Within DFT (r2SCAN), a Si_i^× center in orthorhombic Ti5GeSi2 (space group No. 40) (32-atom cell, chemical potentials of the pure elements) is found to have a formation energy of -0.22 eV.

Within GLLB-SC, tetragonal Sr4Se3Te (space group No. 139) is found to have a hole mass (harmonic mean over directions) of 0.511 m_e.

Ti substituting for In in zinc-blende InSb (space group F-43m) (1 in 16) was studied in BEEF-vdW (remark: doubtful: the moment doesn't fit the electron count, so bands are partly filled on this k-mesh), where its net spin moment of the cell equals 0.750 μB and its largest spin moment on one atom equals 0.748 μB.

Within PET-OMat-S (machine-learned potential), monoclinic InBi3Se6 (space group No. 11) is found to have a bulk modulus of 13 GPa.